Calculations on hexagonal ordered Hf0.5Ti0.5P in P63mc with r²SCAN yield a reflectance (450 nm) of 44 %, a reflectance (550 nm) of 48 %, a reflectance (633 nm) of 53 % and a reflectance (650 nm) of 55 %.

Calculations on ScNi3Ga2 in P6/mmm with r²SCAN yield a reflectance (450 nm) of 40 %, a reflectance (550 nm) of 50 %, a reflectance (633 nm) of 52 % and a reflectance (650 nm) of 55 %.

Calculations on tetragonal intermetallic La2Pd5Cu2 in P4/mmm with r²SCAN yield a reflectance (450 nm) of 48 %, a reflectance (550 nm) of 48 %, a reflectance (633 nm) of 49 % and a reflectance (650 nm) of 49 %.

Calculations on monoclinic Sr3Sc2ZrAs6 (strontium scandium zirconium arsenide) in C2/m with r²SCAN+rVV10 yield a reflectance (450 nm) of 28 %, a reflectance (550 nm) of 36 %, a reflectance (633 nm) of 36 % and a reflectance (650 nm) of 36 %.